Task: estimate the an independent-particle absorption spectrum (r2SCAN, shifted to HSE06's gap) result for spinel zinc indate (space group Fd-3m).
Answer: theoretical optical absorption edge minus bandgap 0.48 eV, birefringence at 589 nm 0.000 and index of refraction n for 589 nm light 2.02

Q: What does r2SCAN+U, with HSE06's ε∞ give for Al4V2O9 (space group P-3c1)?
A: The highest zone-centre vibrational frequency including the LO shift is 847 cm-1.

Q: What does r2SCAN+U give for LiMnTiO4 (space group Imma)?
A: The density is 3.89 g/cm^3 and the formation energy with respect to competing phases is 22 meV per atom.

Q: What does r²SCAN give for Sc2SeS (space group P4/mmm)?
A: The density is 4.38 g/cm^3, the formation energy with respect to competing phases is 91 meV per atom, the cohesion energy is 5.31 eV/atom and the DOS(E_F) is 0.56 per eV per atom.

Q: What does r²SCAN give for TlCuThSe3 (space group Cmcm)?
A: The density is 7.33 g/cm^3, the formation energy with respect to competing phases is -36 meV per atom and the cohesion energy is 4.49 eV/atom.

Task: estimate the r²SCAN result for La2RuRh4B4(133) surface (space group Fmmm).
Answer: vacuum work function 3.59 eV

Task: estimate the r²SCAN result for BiAl(BO3)2 (space group C2).
Answer: density 4.35 g/cm^3, formation energy with respect to competing phases 26 meV per atom and cohesion energy 5.99 eV/atom

Q: What does r²SCAN give for Rh2FeAl (space group Fm-3m)?
A: The ΔH_f is -0.72 eV/atom.

Task: estimate the r²SCAN result for Y3In4 (space group R-3).
Answer: magnetic moment 0.00 μB/atom

Task: estimate the r²SCAN result for Zr2TiC3 (space group P-3m1).
Answer: λ × mean-squared phonon energy from r2SCAN (SOC correction included, if any) 560 meV² and Allen-Dynes logarithmic average frequency ω_ln (r2SCAN, any SOC correction included) 41.8 meV

Q: What does r²SCAN give for the (10-2) surface of Pr2Cu7Al3 (space group P2/m)?
A: The specific surface energy is 1.48 J/m².

Task: estimate the r2SCAN, with independent particles result for Tb3Co2Ge3 (space group Cmcm).
Answer: film k at 365 nm 2.22 and refractive index n of the film at 365 nm 2.68

Task: estimate the r²SCAN result for Tl3Ca4O9 (space group C2/m).
Answer: root-mean-square Fermi speed ⟨v_F²⟩^(1/2) 1.22 10⁵ m/s, ω_p (E ∥ a) 0.53 eV, ħω_p,b 0.57 eV and plasma frequency along the c axis 1.24 eV

Q: What does r²SCAN give for Ba2AgTeO6 (space group I4/m)?
A: The cell volume per atom is 14.7 A^3/atom.

Q: What does PBEsol, with HSE06's band energies give for ottemannite tin sesquisulfide (space group Pnma)?
A: The ρ_acoustic/ρ_total for holes, to the nearest 5% is 5 %, the hole transport relaxation time τ_h is 16 fs, the μ_h (best axis, full matrix elements) is 51 cm²/Vs, the p-type Seebeck coefficient magnitude predicted by that model for 10¹⁸ carriers/cm³ is 480 uV/K, the hole density-of-states effective mass (HSE06 bands) is 1.36 m₀ and the μ(m*_DOS/m_0)^(3/2) for holes is 55 cm²/Vs.

Q: What does AMSET without the carriers' screening of phonons (r2SCAN's bands fitted to HSE06's, with spin-orbit coupling) give for AgGa2AsSe2 (space group I-4m2)?
A: The electron mobility at 600 K (AMSET) is 408 cm²/Vs, the (S²σ)_max (n-type, T = 600 K, AMSET) is 7.1 μW/(cm K²), the AMSET thermopower at n = 10¹⁹ cm⁻³ and T = 600 K is -130 uV/K, the maximum figure of merit zT under electron doping at 600 K using an assumed lattice thermal conductivity is 0.34, the AMSET-calculated n-type mobility at 600 K along the axis with the second-highest mobility is 457 cm²/Vs and the intrinsic electron–polar-phonon scattering rate at 600 K is 35.2 per ps.

Task: estimate the HSE06 result for Mg4Te3Se (space group P-4m2).
Answer: theoretical E_g^dir 3.03 eV, density 3.65 g/cm^3 and formation energy with respect to competing phases 15 meV per atom

Task: estimate the PBEsol result for Ca5GeSi2(001) surface (space group I4/mcm).
Answer: specific surface energy 0.89 J/m²

Task: estimate the r2SCAN+rVV10 result for tetradymite-type Sb2Te2Se.
Answer: r2SCAN phonon thermal conductivity in the a direction at 300 K from Boltzmann transport theory 2.54 W/(m K), lattice thermal conductivity along the b axis at 300 K (BTE, r2SCAN) 2.54 W/(m K), c-axis κ_lat at 300 K from first-principles Boltzmann transport (r²SCAN) 0.68 W/(m K), phonon mean free path at 50% cumulative lattice thermal conductivity at 300 K (BTE, r2SCAN) 21.2 nm, direction-averaged phonon thermal conductivity of the isotopically pure crystal at 300 K from the Boltzmann transport equation with r2SCAN 1.93 W/(m K) and four-phonon contribution to the total scattering rate of heat-carrying phonons at 300 K (BTE, r2SCAN) 9.5 %

Task: estimate the r²SCAN result for NaLuMgMoO6 (space group P2_1).
Answer: theoretical electronic band gap 2.96 eV

Task: estimate the Boltzmann equation in the hybrid HSE06, with Mg's mass set to 88.9 result for Mg2ZnTe3 (space group Cc) (temperature: 300, grain: 20, mass of: Mg, mass: 88.9).
Answer: HSE06-BTE ratio of four-phonon to total scattering for heat-conducting modes at T = 300 K, with the mass of one atomic species altered 15.1 %, phonon mean free path at 50% cumulative lattice thermal conductivity at 300 K (BTE, HSE06, one element's mass changed) 179.4 nm, a-axis lattice thermal conductivity at 300 K (BTE, HSE06, atomic mass of one element modified) 7.82 W/(m K), BTE-calculated LTC along the b axis at 300 K using the HSE06 hybrid functional with one element assigned a different mass 7.12 W/(m K), HSE06 phonon thermal conductivity in the c direction at 300 K from the Boltzmann transport equation with the mass of one atomic species changed 7.73 W/(m K) and κ_l,avg (grain size 20 nm, T = 300 K, BTE/HSE06, mass of one species changed) 1.76 W/(m K)

Task: estimate the r2SCAN, for the best-conducting or the mean polarisation result for Sc4Ni4Ge7 (space group I4/mmm) (remark: above a zero of ε1 at 0.89 eV that is too damped to count).
Answer: E_pl of the lowest plasmon mode (best-conducting or average polarization) 17.46 eV

Task: estimate the r²SCAN result for the (210) surface of Nb5AlSn2 (space group I4/mcm).
Answer: vacuum work function 3.89 eV

Task: estimate the r2SCAN's bands with HSE06's correction to the gap (with spin-orbit coupling) result for KNbSe2 (space group P6_3/mmc) (temperature: 600, doping: 19).
Answer: theoretical band gap with SOC (negative for band overlap) 1.22 eV

Q: What does HSE06 give for LaNb7O19 (space group P321)?
A: The theoretical electronic band gap is 3.62 eV.

Task: estimate the Boltzmann equation in r2SCAN result for BiGaO3 (space group Pcca).
Answer: off-diagonal share of the lattice thermal conductivity at 300 K from r2SCAN Boltzmann transport 15.33 %, ratio of maximum to minimum directional lattice thermal conductivity at 300 K from the Boltzmann transport equation with the r2SCAN functional 2.12, minimum over directions of the lattice thermal conductivity κ_l at 300 K from r2SCAN Boltzmann transport 1.89 W/(m K), mean relative phonon linewidth at 300 K (BTE, r2SCAN) 2.80 % and r2SCAN BTE lattice thermal conductivity at 300 K, averaged over x, y and z 3.02 W/(m K)

Task: estimate the r²SCAN result for W2GeAs3 (space group P-4m2).
Answer: root-mean-square Fermi speed ⟨v_F²⟩^(1/2) 4.41 10⁵ m/s, ω_p (E ∥ a) 4.52 eV, ħω_p,b 4.52 eV and plasma frequency along the c axis 2.56 eV

Task: estimate the HSE06, intrinsic part, bands filled at 300 K result for Ca3YPt4 (space group Pm).
Answer: spin-Hall conductivity (SHC) at the HSE06 level 136 ħ/e S/cm and unconventional spin Hall conductivity (HSE06, spin polarisation along the spin flow) 254 ħ/e S/cm

Q: What does r2SCANh give for Tl3TaO4 (space group Imm2)?
A: The ε(0) is 14.4.

Q: What does r²SCAN give for ThSc2Co9 (space group R-3m)?
A: The maximum local magnetic moment is 1.84 μB, the saturation magnetic polarisation J_s is 0.80 T, the abs((N_↑ − N_↓)/(N_↑ + N_↓)) at E_F is 48 % and the energy of the lowest non-ferromagnetic order relative to the ferromagnetic state is 42 meV per magnetic atom.

Q: What does r²SCAN give for NaAlTi3O8 (space group Cm)?
A: The highest principal lattice thermal conductivity (LTC) at 300 K from an r2SCAN phonon BTE calculation is 6.30 W/(m K).

Q: What does time-dependent r2SCAN give for kagome Fe3Sn2?
A: The TDDFT principal electron energy-loss peak position is 16.7 eV.